First-principles data

2H-MoSe₂, Pb-on-Mo substitution by r2SCAN+rVV10 with HSE06 band edges (remark: spin-orbit coupling matters here, and is left out) -> transition level above valence band (0/-1) 0.55 eV, transition level below conduction band (0/-1) 0.84 eV, transition level above valence band (-1/-2) 0.98 eV, transition level below conduction band (-1/-2) 0.42 eV
greenockite (CdS), Bi-on-S substitution by G₀W₀@r2SCAN + r2SCAN+rVV10 relaxation energies (remark: spin-orbit coupling matters here, and is left out; not converged with the cell's size; not checked against measurements) -> transition level above valence band (0/-1) 1.68 eV
Re_In defect in a free-standing InSe monolayer by HSE06 (remark: such values missed their lab check) -> transition level above valence band (+1/0) 0.79 eV, transition level below conduction band (+1/0) 1.48 eV, transition level relative to the vacuum level (+1/0) -5.65 eV, transition level above valence band (0/-1) 2.01 eV, transition level below conduction band (0/-1) 0.26 eV, transition level relative to the vacuum level (0/-1) -4.42 eV
o-HfO₂ (Pca2₁, orthorhombic), Sc–Sr defect pair (Sc_Hf–Sr_Hf), ground-state configuration in each charge state by r²SCAN (remark: the pair may not be bound; its two charges lie on unlike sites or axes; not checked against measurements) -> transition level above valence band (-1/-3) 0.79 eV, pressure coefficient of the transition level's height above the valence band (-1/-3) 9 meV/GPa, pressure coefficient of the transition level's depth below the conduction band (-1/-3) 2 meV/GPa
gallium arsenide (GaAs), Si–Si defect pair (Si_As–Si_As), ground-state configuration in each charge state by r²SCAN -> transition level above valence band (0/-1) 0.03 eV, pressure coefficient of the transition level's height above the valence band (0/-1) 0 meV/GPa, pressure coefficient of the transition level's depth below the conduction band (0/-1) 110 meV/GPa
Sr atom inserted into amorphous SiBCN containing 8% H, ensemble mean over amorphous models, lowest-energy site in each by DD-PBE0 on r2SCAN geometries (remark: not checked against measurements; the glass is a bond-switching model; the guest binds to a flaw of the glass in some cells; a charge between them is left out, as it didn't stay on the guest) -> transition level above valence band (+2/0) 1.65 eV
As2Se3 (C2/m), B on Se's site, on the 4i site with 3 As neighbours at a mean 2.64 Å by r2SCAN+rVV10 with HSE06 band edges (remark: a charge may not be stable; a lower state may be missing; this method missed its lab check) -> transition level above valence band (+3/+1) 0.27 eV, transition level below conduction band (+3/+1) 0.79 eV
monoclinic ZrO₂, Ni-on-Zr substitution, total spin moment of 1 μB in the +1 charge state and 2 μB in the 0 charge state by DD-r2SCAN (remark: the same atoms are lower as another defect; the host itself traps this carrier about as well) -> transition level above valence band (+1/0) 0.87 eV, transition level below conduction band (+1/0) 5.14 eV
MgZn3Se4 (P-43m), Li on Mg's site, an ordered alloy by DD-RSH-CAM (remark: a lower state may be missing; this method missed its lab check) -> transition level above valence band (+1/-1) 0.58 eV, transition level below conduction band (+1/-1) 2.79 eV
diamond cubic Si (Fd-3m), In on Si's site next to interstitial Fe, in its lowest form at each charge by HSE06 -> transition level above valence band (+1/0) 0.17 eV, pressure coefficient of the transition level's height above the valence band (+1/0) -12 meV/GPa, pressure coefficient of the transition level's depth below the conduction band (+1/0) -6 meV/GPa
cubic Y2O3 (Ia-3), Ge on Y's site next to Ge on Y's site, in its lowest form at each charge by HSE06 (remark: not checked against measurements) -> transition level above valence band (0/-2) 4.16 eV, pressure coefficient of the transition level's height above the valence band (0/-2) 47 meV/GPa, pressure coefficient of the transition level's depth below the conduction band (0/-2) -18 meV/GPa
luzonite-type Ga₀.₇₅Al₀.₂₅As, Re-on-Ga substitution, chemically ordered alloy by DD-RSH-CAM (remark: spin-orbit coupling matters here, and is left out; less sure for a partly filled d or f shell; a charge may not be stable) -> transition level above valence band (+2/+1) 0.02 eV, transition level below conduction band (+2/+1) 1.88 eV
4H-SiC (P6₃mc, hexagonal), Ge–vacancy defect pair (Ge_Si–V_Si), both defect sites at hexagonal (h) Si positions, net magnetization 3 μB in charge state -1 and 2 μB in charge state -2, with charge state -2 in a metastable structure by HISS (remark: the spin is unsure; the pair isn't bound at some charges; this method missed its lab check) -> transition level above valence band (-1/-2) 2.86 eV, transition level below conduction band (-1/-2) 0.82 eV
ordered AlSb₀.₅As₀.₅ (P4̄m2, tetragonal), Ru interstitial, chemically ordered alloy by DD-RSH-CAM (remark: a lower state may be missing; spin-orbit coupling matters here, and is left out; less sure for a partly filled d or f shell; a charge may not be stable; this method missed its lab check) -> transition level above valence band (+2/+1) 0.06 eV, transition level below conduction band (+2/+1) 1.36 eV
Pt atom dissolved interstitially in amorphous Si₃N₄, ensemble mean over amorphous models, lowest-energy site in each by r2SCAN+rVV10 on r2SCAN geometries (remark: not checked against measurements; a learned potential made the glass; the guest binds to a flaw of the glass in some cells) -> transition level above valence band (+2/0) 0.62 eV
wurtzite ZnO (P63mc), C on O's site, net spin 0 μB at charge +6 and 1 μB at charge +5, in a metastable form at charge +6 by HISS (remark: one charge is never the lowest (negative U); an unsure charge correction; this method missed its lab check) -> transition level above valence band (+6/+5) 1.43 eV, transition level below conduction band (+6/+5) 2.03 eV